Computed values

Fe2CoPt2Ni3 (C2/m, #12) by r²SCAN → total magnetic moment per atom 1.41 μB per atom
rhombohedral LaGaO3 (R-3c), neutral Ga-on-La antisite, 30-atom cell, from the pure elements by GGA-PBEsol → formation energy 6.03 eV
Ba2PtH6(110) surface (Cmce, #64), slab thickness = 5.4 Å by GGA-PBE → electron affinity 1.62 eV
β-Ga2O3 (C2/m), (100) surface, 12.1 Å film by WC (remark: doubtful: it includes the strain energy of another functional's geometry) → specific surface energy 0.74 J m⁻²